With WC, we obtain for Co2NiSi6 (I4/mmm) (-2% uniaxial strain along [110]) a DOS near E_F (about ±0.2 eV) of 0.257 states/eV per atom.

Calculations on Re2Cr (P-3m1) (+1.2% biaxial strain in the (10-10) plane) with r2SCAN yield a DOS near E_F (about ±0.2 eV) of 1.007 states/eV per atom.